First-principles data

## amorphous SiO<sub>2</sub> surface with an OH density of 4.1 nm⁻², Mo(C6H6)2 adsorbed, in-plane cell area 1.45 nm²
rev-vdW-DF2//r2SCAN+rVV10 results
remark: not checked against measurements; a structure isn't fully relaxed; one patch of a glass that a learned potential made; the slab has a lower form
energy of molecular adsorption, with negative values meaning bound: -0.94 eV

## bare Ru(0001), H2 adsorbed on a full inhibitor layer of butylphosphonic acid (bound by BuPO3H2 → PC4H10O3* + ½ H2; 5.7 per nm²), 1.57 nm² cell
r2SCAN+rVV10 results
remark: this method missed its lab check on layers' densities and losses; includes a rearrangement of the surface
energy of molecular adsorption, with negative values meaning bound: -0.17 eV

## amorphous Si<sub>3</sub>N<sub>4</sub>, surface groups: 4.3 NH<sub>2</sub>/nm² + 4.3 NH/nm², bis(cyclopentadienyl)dimethylhafnium adsorbed on a full inhibitor layer of acetic acid (bound by AcOH + NH2* → C2H3O2* + NH3; 4.3 per nm²), in-plane cell area 1.16 nm²
ωB97M-V//r2SCAN+rVV10 results
remark: not checked against measurements; one patch of a glass that a learned potential made; the slab has a lower form
energy of molecular adsorption, with negative values meaning bound: -1.00 eV

## pristine W(110), isopropoxodimethylaluminium adsorbed on a full inhibitor layer of acetic acid (bound by AcOH → C2H3O2* + ½ H2; 7.4 per nm²), less one molecule per cell,, in-plane cell area 1.48 nm²
rev-vdW-DF2//r2SCAN+rVV10 results
remark: not checked against measurements; a better pose may have been missed; the adsorbed precursor has a lower state, perhaps behind a barrier
energy of molecular adsorption, with negative values meaning bound: -0.37 eV